DFT results

According to r2SCAN+rVV10, wz-ZnO:Na,Al with 4.17% Na and 4.17% Al as percentages of all cation sites (no applied stress, one SQS realization with cell contents Zn$_{44}$Na$_2$Al$_2$O$_{48}$) (remark: not checked against measurements) has a lattice constant a of 3.229 Å and a lattice constant c of 5.198 Å. According to optB86b-vdW, a bilayer of WSSe (S-W-Se from the bottom) on MoSSe (Se-Mo-S from the bottom) in AbA BaB stacking (stacking notation starts at the bottom, capitals mark anions, common in-plane lattice imposed on the layers) (remark: not checked against measurements) has a valence band maximum relative to the vacuum above of -4.795 eV and a conduction band minimum relative to the vacuum above of -3.787 eV. According to r2SCAN with HSE06 band edges, a La substitutional on Si in zinc-blende Ge$_{0.5}$Si$_{0.5}$ (space group F$\bar{4}$3m) (remark: not converged with the cell's size; a charge may not be stable; unreliable, as a larger cell changes the relaxation energy greatly; this method missed its lab check on levels) has a mean phonon energy (hole capture at charge -1) of 19 meV. At the DFT (r2SCAN) level, the Σ51 (551)[1-10] symmetric tilt grain boundary in rock-salt HfN (remark: not checked against measurements; a lower structure may exist) shows a work of separation of 3.24 J/m². According to scalar-relativistic Hartree-Fock, the Ag–Ba pair (neutral atoms, isolated) (lowest potential curve found, separated-atom asymptote set to zero) (remark: not checked against measurements) has an interaction energy (0.35 Å apart) of 9502.7 eV, an interaction energy (0.4 Å apart) of 6629.8 eV, an interaction energy (0.45 Å apart) of 4797.5 eV, an interaction energy (0.5 Å apart) of 3546.9 eV, an interaction energy (0.6 Å apart) of 1995.8 eV and an interaction energy (0.7 Å apart) of 1168.6 eV. According to DD-r2SCAN, a C monovacancy next to a H interstitial in 4H-silicon carbide (energetically preferred configuration in each charge state) (remark: not checked against measurements) has a relaxation volume (charge +1, Fermi level at the valence band top) of 1.3 Å³, a relaxation volume (charge +1, Fermi level at the conduction band bottom) of 1.8 Å³, a slope of the formation energy with tensile biaxial strain in the (001) plane (charge +1, Fermi level at the valence band top) of 31 meV/%, a slope of the formation energy with tensile strain under uniaxial stress along [100] (charge +1, Fermi level at the valence band top, minimum over orientations) of -24 meV/% and a slope of the formation energy with tensile strain under uniaxial stress along [100] (charge +1, Fermi level at the valence band top, maximum over orientations) of 85 meV/%. At the transition-state theory on PBE0-D3(BJ) with Lindemann falloff level, the gas-phase reaction BHCl2 → BCl + HCl (remark: the same calculation in ωB97M-V missed its lab check on main-group rates; the saddle lies below the separated products) shows a log10 of the rate constant in s⁻¹ (300 °C, in 100 Pa of N2) of -20.9. According to DFT (r2SCAN), a Ga atom (bonded to 5 O; to 4 O without the defect; 2.37 Å from the defect) at interstitial H (charge -1; as a hydroxyl; nearest metals Ga at 2.4 Å, Zn at 2.5 Å, Ga at 2.7 Å, In at 2.9 Å and Zn at 3.0 Å) in low-density a-InGaZnO$_4$ (ρ = 5.53 g/cm³) (remark: such values missed their lab check; a learned potential made the glass; metals trap two of the electrons, and in HSE06 such forms are almost never as stable as charge +1; includes a lasting rearrangement of the glass) has a quadrupole coupling C_Q of ⁷¹Ga of 15.7 MHz and a field-gradient asymmetry η of 0.23.